{"formula": "cadmium polonide (CdPo)", "sg": "F-43m", "case": "(110) face", "xc": "DFT-r2SCAN", "surface energy [J/m²]": 0.2}
{"formula": "GeSi2H", "sg": "P-1", "case": "(001) surface", "xc": "DFT-r2SCAN", "remark": "may be polar", "surface energy [J/m²]": 1.0}
{"formula": "SrLa3Y3HfO12", "sg": "P1", "case": "(001) surface", "xc": "DFT-r2SCAN", "surface energy [J/m²]": 1.2}
{"formula": "(10-11) O6RuSr4 surface", "sg": "R-3c", "xc": "DFT-r2SCAN", "surface energy [J/m²]": 1.1}